DFT results

Compound & Symmetry & Case & Theory & Remark & Electron affinity [eV] & measured \\
\hline
rutile tin(IV) oxide(100) & P4_2/mnm, tetragonal & 7.2 Å film & RPBE & - & 6.50 & SnO2 (rutile, P42/mnm): electron affinity 4.5 eV (approximate, from conduction band minimum versus vacuum) \\
AlN2Sc & - & (11-20) slab, about 8 Å thick ({110} on the underlying cubic axes), with In for the outermost Al & PW91 & - & 3.41 & - \\
CdMgSSe(11-20) & P3m1, trigonal & 10.4 Å film & PBE0@PBE & - & 3.34 & - \\
CdHgTe2(11-20) & R3m, rhombohedral & 7.1 Å film & HSE06 hybrid DFT & - & 3.92 & - \\
Al2AsGaP2(11-20) & P3m1, trigonal & 7.9 Å film & DFT (PBEsol) & - & 4.30 & - \\
Nb2O5 (diniobium pentoxide) & - & neutral Nb vacancy (VNb) (5-fold site) in a sheet, 28-atom cell & r2SCAN meta-GGA & doubtful & 9.04 & - \\
tetragonal strontium titanium trioxide(100) & I4/mcm, tetragonal & 5.6 Å film & DFT (PBE) & - & 2.35 & SrTiO3 (Pm-3m): electron affinity 3.9 eV \\
Bi2OS2 & P4/nmm & sheet, 1 layer & PBE+D3 & - & 4.18 & - \\
TiSnO4 & I-4m2 & (100) surface, 7.6 Å film & HSE03 & - & 3.82 & - \\
H2O2Zn & P-3m1, trigonal & ultrathin sheet, 2 layers & r2SCAN+D3(BJ)-ATM & - & 1.02 & - \\
SiCO4 & C2221 & (110) surface, 4.5 Å film & HSE06 hybrid DFT & - & 1.65 & - \\
AsIn3PSb(100) & Imm2, orthorhombic & 8.9 Å film & PBE+D3(BJ) & - & 4.03 & - \\